Calculated properties

BiCaCsBr6 in P-31c, No. 163 by HSE06 => theoretical lowest direct bandgap 4.627 eV